Calculated properties

Ag1 Al1 Sc4 Zn2 [C2] was studied in r²SCAN, where its atomic volume equals 19.2 Å³ per atom.
Cu1 Zn7 [Fmmm] (biaxially strained by -3% in the (010) plane) was studied in r²SCAN, where its mean in-plane stress (negative in compression) equals -5.132 GPa.
Within PET-OMAD-S (machine-learned potential), LiZrIrSn [P-43m] is found to have a highest Gamma-point phonon wavenumber of the calculated cell of 439.6 1/cm and a relative energy E_rel (reference: F-43m ordering) of 223.1 meV per atom.
Within r²SCAN, Ag2 Hg1 S1 Si1 Te3 [Cm] is found to have an atomic volume of 29.4 Å³ per atom.
Within r²SCAN+D3(BJ)-ATM, S2 Ta1 [Fmm2] is found to have a DOS within ~0.2 eV of EF of 0.752 states/eV per atom and an average Fermi velocity of 2.675 10⁵ m/s.
Within PET-OMat-S (machine-learned potential), Co5 Fe3 [Pmmm] is found to have an atomic volume of 11.3 Å³ per atom.
Au1 Mn1 Rh4 [P-1] was studied in HSE03, where its magnetization M equals 0.61 μB per atom.
In3GaSe4 [P3m1] (-1.6% uniaxial strain along [11-20]) was studied in rev-vdW-DF2, where its strain energy per atom equals 1.393 meV per atom and its tension-positive uniaxial stress equals -0.959 GPa.